First-principles data

With r2SCAN, we obtain for Y$_5$CuSe$_4$ (C2/m, no. 12) a mean Bader basin volume (Y) of 16.3 Å³, a mean Bader basin volume (Cu) of 31.4 Å³ and a mean Bader basin volume (Se) of 31.8 Å³.

With r2SCAN, we obtain for Mn$_2$VGe (Fm$\bar{3}$m, no. 225) a mean Bader basin volume (Mn) of 12.7 Å³, a mean Bader basin volume (V) of 12.0 Å³ and a mean Bader basin volume (Ge) of 18.3 Å³.

With r2SCAN+rVV10, we obtain for C$_{10}$H$_{13}$ClO$_2$ (P2$_1$, no. 4) a mean Bader basin volume (C) of 9.3 Å³, a mean Bader basin volume (H) of 6.4 Å³, a mean Bader basin volume (O) of 13.9 Å³ and a mean Bader basin volume (Cl) of 28.6 Å³.

With r2SCAN, we obtain for Ca$_3$InGa (Cmcm, no. 63) a mean Bader basin volume (Ca) of 18.0 Å³, a mean Bader basin volume (In) of 49.5 Å³ and a mean Bader basin volume (Ga) of 45.0 Å³.

Calculations on MgHfRuIr (F$\bar{4}$3m, no. 216) with r2SCAN yield a mean Bader basin volume (Mg) of 5.0 Å³, a mean Bader basin volume (Hf) of 12.4 Å³, a mean Bader basin volume (Ru) of 21.1 Å³ and a mean Bader basin volume (Ir) of 25.1 Å³.

Calculations on Bi$_2$Ge$_2$Te$_5$ (R3m, no. 160) with r2SCAN+rVV10 yield a mean Bader basin volume (Bi) of 26.8 Å³, a mean Bader basin volume (Ge) of 21.8 Å³ and a mean Bader basin volume (Te) of 37.6 Å³.

With r2SCAN+U, we obtain for GdCu$_3$(OH)$_6$Cl$_3$ (P$\bar{3}$m1, no. 164) a mean Bader basin volume (Gd) of 14.5 Å³, a mean Bader basin volume (Cu) of 10.2 Å³, a mean Bader basin volume (O) of 12.9 Å³, a mean Bader basin volume (H) of 2.2 Å³ and a mean Bader basin volume (Cl) of 29.9 Å³.

Calculations on C$_{24}$H$_{28}$LiN$_8$S$_4$Sm (I$\bar{4}$, no. 82) with r2SCAN+rVV10 yield a mean Bader basin volume (Li) of 3.9 Å³, a mean Bader basin volume (Sm) of 17.0 Å³, a mean Bader basin volume (C) of 9.1 Å³, a mean Bader basin volume (N) of 14.9 Å³, a mean Bader basin volume (H) of 6.3 Å³ and a mean Bader basin volume (S) of 29.6 Å³.

With r2SCAN, we obtain for Y$_2$CoSi$_3$ (Fmmm, no. 69) a mean Bader basin volume (Y) of 15.2 Å³, a mean Bader basin volume (Co) of 18.0 Å³ and a mean Bader basin volume (Si) of 20.7 Å³.

Calculations on C$_{12}$H$_{12}$Cl$_2$N$_2$O$_3$ (P$\bar{1}$, no. 2) with r2SCAN+rVV10 yield a mean Bader basin volume (C) of 9.1 Å³, a mean Bader basin volume (H) of 6.0 Å³, a mean Bader basin volume (O) of 15.5 Å³, a mean Bader basin volume (N) of 12.1 Å³ and a mean Bader basin volume (Cl) of 29.2 Å³.

Calculations on TiPd$_{12}$Sb$_3$ (P4/mmm, no. 123) with r2SCAN yield a mean Bader basin volume (Ti) of 9.7 Å³, a mean Bader basin volume (Pd) of 16.0 Å³ and a mean Bader basin volume (Sb) of 17.4 Å³.

With r2SCAN, we obtain for Sc$_2$Hf$_4$Ga$_3$N$_3$ (C2/c, no. 15) a mean Bader basin volume (Sc) of 10.5 Å³, a mean Bader basin volume (Hf) of 14.0 Å³, a mean Bader basin volume (Ga) of 23.9 Å³ and a mean Bader basin volume (N) of 12.6 Å³.